DFT results

Formula	Space group	Case	Method	Remark	Result
MoP (molybdenum phosphide)	No. 187	C trapped at a vacancy of P, C coordinated by 6 Mo	r2SCAN	not checked against measurements	binding energy of interstitial C to the vacancy (positive if they attract, without zero-point energy) 4.78 eV; binding energy of interstitial C to the vacancy (positive if they attract, with zero-point energy) 4.80 eV
intermetallic Mo₃Al	No. 223	C trapped at a vacancy of Al, C coordinated by 6 Mo	r2SCAN	not checked against measurements	binding energy of interstitial C to the vacancy (positive if they attract, without zero-point energy) 1.94 eV; binding energy of interstitial C to the vacancy (positive if they attract, with zero-point energy) 1.99 eV
IrO₂ (iridium oxide)	No. 136	C trapped at a vacancy of O, C coordinated by 3 Ir and 1 O	r²SCAN+rVV10 on rescaled r²SCAN geometries	not checked against measurements	binding energy of interstitial C to the vacancy (positive if they attract, without zero-point energy) 4.56 eV; binding energy of interstitial C to the vacancy (positive if they attract, with zero-point energy from r2SCAN) 4.57 eV
Hf	P63/mmc	C trapped at a vacancy, C next to 6 Hf	PBEsol on rescaled r²SCAN geometries	not checked against measurements; a site further from the vacancy may bind it more	binding energy of interstitial C to the vacancy (positive if they attract, without zero-point energy) -0.05 eV; binding energy of interstitial C to the vacancy (positive if they attract, with zero-point energy from r2SCAN) -0.05 eV